Calculated properties

amorphous InGaZnO4, O atom (bonded to 3 In; 2.67 Å from the defect) at an O vacancy holding one H (charge +1; as H on metal; the missing O was bonded to 1 In, 1 Ga and 2 Zn; nearest metals Ga at 2.0 Å, Zn at 2.2 Å, Zn at 2.4 Å, In at 3.0 Å and Ga at 3.1 Å); DFT (r2SCAN) (remark: not checked against measurements; a learned potential made the glass; without the cell's charged background, about 0.2 eV higher per unit of positive charge; with the core hole its sign may differ); initial-state ΔBE(O 1s) vs. the O mean in the defect-free film: -0.26 eV; initial-state O 1s core-level binding energy shift relative to the same atom in the defect-free structure: 0.03 eV